Calculated properties

1. Ge(110), with one H on each top Ge atom, etch step (*Ge)(*GeH)2GeH + Br(g) → (*Ge)(*GeH)2Ge• + HBr(g) (Br• taking H), 1.36 nm² cell: rev-vdW-DF2//r²SCAN+rVV10 (remark: not checked against measurements; other bonds change too) desorption energy E_des of the volatile product 0.30 eV
2. otherwise bare InN(101̄0), reaction Al(CH3)2* + H* → AlCH3* + CH4(g) (elimination from an adsorbed fragment; the group's CH3 leaves with the other site's H) at two bonded surface atoms (In-H and N-Al(CH3)2), A = 1.61 nm² per surface cell: rev-vdW-DF2//r²SCAN+rVV10 (remark: not checked against measurements; the surface rearranged as it relaxed) desorption energy E_des (gaseous product) 0.16 eV
3. hydroxylated m-ZrO₂(1̄11) slab carrying 4.5 bridging OH groups per square nanometre, reaction O-Zr(NEt2)3* + H2O → O-Zr(NEt2)2(OH)* + HNEt2 (co-reactant's ligand exchange; following O-H* + Zr(NEt2)4 → O-Zr(NEt2)3* + HNEt2; the grafted Zr is bonded to two O of the surface), in-plane supercell area of 1.33 nm²: rev-vdW-DF2//r²SCAN+rVV10 (remark: not checked against measurements; includes a rearrangement after desorption; other bonds change too) desorption energy of the gaseous byproduct -0.15 eV